First-principles data

* TiNi7 (P-6m2): r²SCAN lattice constant a 4.995 Å, lattice constant c 4.060 Å, density 8.684 g/cm³, mean distance to the nearest neighbour 2.459 Å
* Y5Nb2O12 (C2/m), +2% biaxial strain in the (001) plane: r²SCAN lattice constant a 12.60 Å, lattice constant b 5.979 Å, lattice constant c 7.282 Å, density 5.236 g/cm³, mean distance to the nearest neighbour 2.138 Å, shortest distance from Y to its first shell of neighbours 2.236 Å
* La2FeO4 (I4/mmm, no. 139): PBEsol lattice constant a 3.764 Å, lattice constant c 12.86 Å, density 7.250 g/cm³, mean distance to the nearest neighbour 2.131 Å
* PdNiGe2 (P21/m), at 3 GPa: r²SCAN lattice constant a 5.514 Å, lattice constant b 3.492 Å, lattice constant c 6.006 Å, density 8.914 g/cm³, mean distance to the nearest neighbour 2.381 Å, shortest distance from Pd to its first shell of neighbours 2.486 Å
* Ag2ZrCl6 (R-3): r²SCAN+D3(BJ) lattice constant a 6.575 Å, lattice constant c 17.43 Å, density 3.966 g/cm³, mean distance to the nearest neighbour 2.499 Å
* Pt7Al (Fm-3m, no. 225): r²SCAN lattice constant a 7.839 Å, density 19.20 g/cm³, mean distance to the nearest neighbour 2.771 Å, shortest distance from Pt to its first shell of neighbours 2.771 Å, longest distance from Pt to its first shell of neighbours 2.771 Å
* GaAl6NP6 (Cm, no. 8): r²SCAN lattice constant a 16.24 Å, lattice constant b 3.758 Å, lattice constant c 9.199 Å, density 2.745 g/cm³, mean distance to the nearest neighbour 2.235 Å, β of the conventional cell 111.6 °
* Zr3IrCoNiAl3 (P-6, no. 174), +1.2% biaxial strain in the (0001) plane: r²SCAN lattice constant a 7.089 Å, lattice constant c 3.374 Å, density 7.514 g/cm³, mean distance to the nearest neighbour 2.570 Å, shortest distance from Zr to its first shell of neighbours 2.670 Å, longest distance from Zr to its first shell of neighbours 3.070 Å
* Ti2RuNiBi2 (I-42d, no. 122), -0.8% biaxial strain in the (001) plane: HSE06 lattice constant a 6.069 Å, lattice constant c 12.28 Å, density 9.893 g/cm³, mean distance to the nearest neighbour 2.587 Å, shortest distance from Bi to its first shell of neighbours 2.579 Å, longest distance from Bi to its first shell of neighbours 3.072 Å
* Cd5HgS5Te (P3m1, no. 156), at 2 GPa: r²SCAN lattice constant a 4.200 Å, lattice constant c 20.57 Å, density 5.552 g/cm³, mean distance to the nearest neighbour 2.548 Å, shortest distance from S to its first shell of neighbours 2.505 Å, longest distance from S to its first shell of neighbours 2.559 Å
* KHf2PbO6 (C2/c, no. 15): r²SCAN lattice constant a 12.25 Å, lattice constant b 9.758 Å, lattice constant c 6.033 Å, density 6.668 g/cm³, mean distance to the nearest neighbour 2.091 Å, β of the conventional cell 104.9 °
* ZnO (I4/m, no. 87): HSE06 lattice constant a 8.239 Å, lattice constant c 3.371 Å, density 4.725 g/cm³, mean distance to the nearest neighbour 1.913 Å [experiment: ZnO (P63mc): density = 5.66 g/cm³ (300 K)]